Simulation summary

Crystal, Space group, Case, Theory, Maximum host-atom displacement [Å]
Pd2AuIn, "P4/mmm, No. 123", "neutral H interstitial (H_i), 32-atom supercell", r²SCAN, 0.073